First-principles data

Cu [Fm-3m, cubic], pair of substitutional Ti and F atoms on the Cu sublattice, cell with 108 lattice sites, actual separation 1.90 Å, nominal site separation 2.53 Å, 4 mutual host neighbours
functional: DFT (r2SCAN)
change in the relaxation volume on pairing: 1.4 Å³
largest displacement of a host atom: 0.17 Å
Bader charge of Ti: 1.50 e
shortest Ti-Cu distance: 2.57 Å
displacement of Ti off the lattice site: 0.10 Å
Bader charge of F: -0.74 e